crystal & system & theory & remark & result \\
\hline
Si(001)-(2×1) with all other surface sites capped by H & reaction SiH2Cl2(g) → SiH2Cl* + Cl* (dissociative adsorption) at the two atoms of one dimer (bare Ge and bare Ge), cell cross-section 2.36 nm² parallel to the surface & r²SCAN+rVV10 & this method missed its lab check on barriers & forward reaction barrier from the adsorbed state 0.29 eV; transition state energy with respect to the isolated reactants -0.13 eV; Ea,rev 1.56 eV; overall barrier height, largest energy difference between any state and a later, higher one 0.29 eV \\
gas-phase dissociative ionization e⁻ + ZnMe2(OMe2) → ZnMe(OMe2)⁺ + CH3 + 2 e⁻ & - & B2GP-PLYP-D3(BJ)//ωB97X-D3(BJ) & not checked against measurements & thermodynamic threshold energy at 0 K 8.24 eV \\
amorphous indium gallium zinc oxide with an atomic ratio of In:Ga:Zn = 4:1:1 & O atom (neighbours Zn at 1.97 Å (which has 4 O), Zn at 2.08 Å (5 O), In at 2.12 Å (5 O), In at 2.21 Å (6 O)), defect-free quenched configuration #4, spectral broadening 1 eV, measured ZnO peak used as the energy calibration standard & r²SCAN with a full core hole & such values missed their lab check; a learned potential made the glass & E_onset (O K-edge, σ = 0.25 Mb) 531.93 eV; centre of gravity of the oxygen K-edge X-ray absorption spectrum over 528–548 eV 538.16 eV; X-ray absorption peak energy Ep (O K edge, 1st of 2 peaks) 533.9 eV; O K-edge absorption peak energy (2nd of 2 peaks) 538.1 eV \\
dissociation of adsorbed SiH4 into adsorbed SiH3 and H on Co/Si-terminated CoSi(100) with 20.5 preadsorbed Co atoms per nm² & 1.17 nm² of surface per periodic cell & harmonic transition-state theory on r²SCAN+rVV10//rev-vdW-DF2 & the same calculation in rev-vdW-DF2 missed its lab check on clean surfaces' barriers; the energy of spin polarization is rev-vdW-DF2's; the barrier may be too low, as DFT didn't follow the whole path; the slab's lower magnetic state isn't used & log10 of the reaction probability per incident gas molecule at 300 °C 0.0 \\